DFT results

Crystal	Space group	Case	Method	Remark	Result
beryllium oxide (BeO)	P6₃mc	wurtzite, uniaxial tension along [21̄1̄0], all other stress components relaxed	r²SCAN	-	transverse strain ε_⊥ orthogonal to [0001] and the load under an applied tensile strain of 1% -0.2 %; transverse strain ε_⊥ orthogonal to [0001] and the load under an applied tensile strain of 2.5% -0.6 %; transverse strain ε_⊥ orthogonal to [0001] and the load under an applied tensile strain of 5% -1.3 %; transverse strain ε_⊥ orthogonal to [0001] and the load under an applied tensile strain of 7.5% -1.9 %; transverse strain ε_⊥ orthogonal to [0001] and the load under an applied tensile strain of 10% -2.6 %; transverse strain ε_⊥ orthogonal to [0001] and the load under an applied tensile strain of 12.5% -3.3 %
ceria (CeO₂)	Fm3̄m	fluorite lattice, pulled along [100], free to deform laterally and in shear	r²SCAN	run without spin, though a magnetic state lies lower at the highest stress; past the first instability in r2SCAN	transverse strain along [010] at 7.5% tensile strain -1.5 %; transverse strain along [010] at 10% tensile strain -1.9 %; transverse strain along [010] at 12.5% tensile strain -2.3 %; transverse strain along [010] at 15% tensile strain -2.6 %; transverse strain along [010] at 17.5% tensile strain -2.8 %; transverse strain along [010] at 20% tensile strain -3.0 %
molybdenum (Mo)	Im3̄m	periodically ordered alloy containing 1 La_Mo per 16 Mo lattice sites, charge-neutral Mo₁₅La cell with Pm-3m symmetry, uniaxial tensile loading along [100], all other stress components relaxed to zero	r²SCAN	-	transverse strain along [010] at 10.5% tensile strain -2.5 %; transverse strain along [010] at 11.2% tensile strain -2.7 %; transverse strain along [010] at 11.9% tensile strain -2.9 %; transverse strain along [010] at 12.5% tensile strain -3.1 %
tin disulfide (SnS₂)	P3̄m1	1T polytype, uniaxial tension along [21̄1̄0], all other stress components relaxed	r2SCAN+rVV10	-	transverse strain along [011̄0] at 1% tensile strain -0.2 %; transverse strain along [011̄0] at 2.5% tensile strain -0.6 %; transverse strain along [011̄0] at 5% tensile strain -1.2 %; transverse strain along [011̄0] at 7.5% tensile strain -1.8 %; transverse strain along [011̄0] at 10% tensile strain -2.5 %; transverse strain along [011̄0] at 12.5% tensile strain -3.1 %
ZnO	P63mc	wurtzite structure, under a constant hydrostatic tension of 2 GPa, in tension along [0001], other stresses relaxed, stress and strain counted from the hydrostatic state	r²SCAN	-	transverse strain along [21̄1̄0] at 1% tensile strain -0.3 %; transverse strain along [21̄1̄0] at 2.5% tensile strain -0.8 %; transverse strain along [21̄1̄0] at 5% tensile strain -1.5 %; transverse strain along [21̄1̄0] at 7.5% tensile strain -2.2 %; transverse strain along [21̄1̄0] at 10% tensile strain -2.7 %; transverse strain along [21̄1̄0] at 12.5% tensile strain -3.1 %
germanium (Ge)	Fd3̄m	periodically ordered alloy containing 1 Bi_Ge per 16 Ge lattice sites, charge-neutral Ge₁₅Bi cell with F4̄3m symmetry, under [111] uniaxial tensile stress, remaining stresses zero	r²SCAN	the structure may change to another form before the highest stress	transverse strain along [11̄0] at 12.5% tensile strain -1.5 %; transverse strain along [11̄0] at 15% tensile strain -2.1 %; transverse strain along [11̄0] at 17.5% tensile strain -2.2 %; transverse strain along [11̄0] at 18.8% tensile strain -2.3 %; transverse strain along [11̄0] at 20% tensile strain -2.3 %
gallium antimonide (GaSb)	F4̄3m	tensile loading in the [110] direction, uniaxial stress state	r²SCAN	-	transverse strain ε_⊥ orthogonal to [001] and the load under an applied tensile strain of 15% 0.1 %; transverse strain ε_⊥ orthogonal to [001] and the load under an applied tensile strain of 17.5% 0.2 %; transverse strain ε_⊥ orthogonal to [001] and the load under an applied tensile strain of 20% 0.3 %; transverse strain ε_⊥ orthogonal to [001] and the load under an applied tensile strain of 20.6% 0.3 %; transverse strain ε_⊥ orthogonal to [001] and the load under an applied tensile strain of 21.2% 0.4 %; transverse strain ε_⊥ orthogonal to [001] and the load under an applied tensile strain of 22.5% 0.5 %
platinum dialuminide (PtAl₂)	Fm3̄m	fluorite lattice, pulled along [211], free to deform laterally and in shear	r²SCAN	-	transverse strain along [011̄] at 1% tensile strain -0.4 %; transverse strain along [011̄] at 2.5% tensile strain -1.1 %; transverse strain along [011̄] at 5% tensile strain -2.5 %; transverse strain along [011̄] at 6.2% tensile strain -3.8 %
InAs	F-43m	under a constant hydrostatic tension of 2 GPa, in tension along [100], other stresses relaxed, stress and strain counted from the hydrostatic state	r²SCAN	-	transverse strain ε_⊥ orthogonal to [010] and the load under an applied tensile strain of 15% -3.6 %; transverse strain ε_⊥ orthogonal to [010] and the load under an applied tensile strain of 17.5% -4.0 %; transverse strain ε_⊥ orthogonal to [010] and the load under an applied tensile strain of 20% -4.3 %; transverse strain ε_⊥ orthogonal to [010] and the load under an applied tensile strain of 22.5% -4.7 %; transverse strain ε_⊥ orthogonal to [010] and the load under an applied tensile strain of 25% -5.0 %; transverse strain ε_⊥ orthogonal to [010] and the load under an applied tensile strain of 27.5% -5.3 %
niobium nitride (NbN)	Fm3̄m	compressed along the [110] axis, cell otherwise free to relax	r²SCAN	in r2SCAN the structure is unstable, or nearly so, even before it's strained	transverse strain perpendicular to the loading direction and to [001] at 0.8% compressive strain 0.6 %; transverse strain perpendicular to the loading direction and to [001] at 2% compressive strain 1.4 %; transverse strain perpendicular to the loading direction and to [001] at 4% compressive strain 2.9 %; transverse strain perpendicular to the loading direction and to [001] at 5% compressive strain 3.8 %; transverse strain perpendicular to the loading direction and to [001] at 6% compressive strain 4.9 %; transverse strain perpendicular to the loading direction and to [001] at 6.5% compressive strain 5.5 %
rhodium (Rh)	Fm3̄m	stretched along [111] with all other stress components relaxed to a constant 4 GPa hydrostatic pressure, stress and strain in excess of their hydrostatic values	r²SCAN	run without spin, though a magnetic state lies lower at the highest stress; past the first instability in r2SCAN	transverse strain along [11̄0] at 10% tensile strain -1.7 %; transverse strain along [11̄0] at 12.5% tensile strain -2.0 %; transverse strain along [11̄0] at 15% tensile strain -2.3 %; transverse strain along [11̄0] at 17.5% tensile strain -2.6 %; transverse strain along [11̄0] at 20% tensile strain -2.9 %; transverse strain along [11̄0] at 22.5% tensile strain -3.1 %
NbC	Fm-3m	in tension along [110], other stresses relaxed	r²SCAN	past the first instability in r2SCAN	transverse strain ε_⊥ orthogonal to [001] and the load under an applied tensile strain of 40% -8.6 %; transverse strain ε_⊥ orthogonal to [001] and the load under an applied tensile strain of 42.5% -8.8 %; transverse strain ε_⊥ orthogonal to [001] and the load under an applied tensile strain of 45% -9.2 %
ruthenium (Ru)	P6₃/mmc	periodically ordered alloy containing 1 S_Ru per 16 Ru lattice sites, neutral Ru15S cell of symmetry Pm, in tension along [0001], other stresses relaxed	r²SCAN	the cell distorts with no load, and only one orientation of that was followed	transverse strain along [21̄1̄0] at 1% tensile strain -0.2 %; transverse strain along [21̄1̄0] at 2.5% tensile strain -0.5 %; transverse strain along [21̄1̄0] at 5% tensile strain -0.9 %; transverse strain along [21̄1̄0] at 7.5% tensile strain -1.2 %; transverse strain along [21̄1̄0] at 8.8% tensile strain -1.5 %; transverse strain along [21̄1̄0] at 9.4% tensile strain -1.7 %
trinickel silicide (Ni₃Si)	Pm3̄m	ordered fcc (L1_2), tensile axis ∥ [110], σ_ij = 0 except for the axial component	r²SCAN	-	transverse strain along [001] at 1% tensile strain -0.5 %; transverse strain along [001] at 2.5% tensile strain -1.2 %
nickel trialuminide (NiAl₃)	Pnma	D0_11 (Fe3C-type), axes ordered c < a < b, [010] tensile loading, lateral stresses relaxed to zero	r²SCAN	-	transverse strain along [100] at 1% tensile strain -0.3 %; transverse strain along [100] at 2.5% tensile strain -0.8 %; transverse strain along [100] at 5% tensile strain -2.0 %; transverse strain along [100] at 7.5% tensile strain -3.8 %; transverse strain along [100] at 10% tensile strain -5.7 %
RuSi	Pm-3m	in tension along [211], other stresses relaxed	r²SCAN	past the first instability in r2SCAN	transverse strain along [011̄] at 7.5% tensile strain -1.9 %; transverse strain along [011̄] at 10% tensile strain -2.6 %; transverse strain along [011̄] at 12.5% tensile strain -3.4 %; transverse strain along [011̄] at 15% tensile strain -4.2 %; transverse strain along [011̄] at 17.5% tensile strain -4.9 %; transverse strain along [011̄] at 20% tensile strain -5.6 %
tungsten (W)	Im3̄m	periodically ordered alloy containing 1 In_W per 16 W lattice sites, charge-neutral W₁₅In cell with Pm-3m symmetry, uniaxial tensile loading along [100], all other stress components relaxed to zero	r²SCAN	-	transverse strain along [010] at 1% tensile strain -0.3 %; transverse strain along [010] at 2.5% tensile strain -0.7 %; transverse strain along [010] at 5% tensile strain -1.4 %; transverse strain along [010] at 7.5% tensile strain -2.2 %; transverse strain along [010] at 10% tensile strain -3.0 %; transverse strain along [010] at 12.5% tensile strain -3.9 %
gallium arsenide (GaAs)	F4̄3m	periodically ordered alloy containing 1 N_As per 8 As lattice sites, charge-neutral Ga₈As₇N cell with F4̄3m symmetry, under [111] uniaxial tensile stress, remaining stresses zero	r²SCAN	-	transverse strain ε_⊥ orthogonal to [11̄0] and the load under an applied tensile strain of 1% -0.2 %; transverse strain ε_⊥ orthogonal to [11̄0] and the load under an applied tensile strain of 2.5% -0.5 %; transverse strain ε_⊥ orthogonal to [11̄0] and the load under an applied tensile strain of 3.8% -0.6 %; transverse strain ε_⊥ orthogonal to [11̄0] and the load under an applied tensile strain of 4.4% -0.7 %; transverse strain ε_⊥ orthogonal to [11̄0] and the load under an applied tensile strain of 5% -0.8 %; transverse strain ε_⊥ orthogonal to [11̄0] and the load under an applied tensile strain of 6.2% -1.0 %